[HSE06-D3(BJ)//r²SCAN+rVV10] non-crystalline HfO2 with 6.7 F atoms per square nanometre, reaction Hf* + 4 F* + 4 HCOOH(g) → Hf vacancy + Hf(HCOO)4(g) + 4 HF(g) at a top Hf atom (originally bonded to 5 F and 1 O), 1.19 nm² slab cell (remark: r2SCAN+rVV10 missed its lab check on which materials etch; one patch of a glass that a learned potential made; the surface is metastable, as it has a lower form): overall reaction energy, normalised to the number of atoms removed = 4.71 eV